AM05 run on InBr3 in P-3m1, no. 164, under 12 GPa finished: density of states at the Fermi level = 0.220 states/eV per atom, mean Fermi velocity = 2.212 10⁵ m/s
GGA-PBEsol run on Ag2O in Fm-3m, no. 225, at the lattice parameters of Na2O finished: density of states at the Fermi level = 0.734 states/eV per atom, mean Fermi velocity = 1.002 10⁵ m/s, elastic constant C11 = 198.7 GPa, elastic constant C12 = 120.7 GPa, elastic constant C44 = -7.70 GPa
GGA-PBE run on ThCr2Si2-type Pd2BaAs2 in I4/mmm, no. 139, at the lattice parameters of BaCu2As2 finished: density of states at the Fermi level = 0.729 states/eV per atom
GGA-PBEsol run on gamma'-MoC (remark: doubtful) finished: density of states at the Fermi level = 0.342 states/eV per atom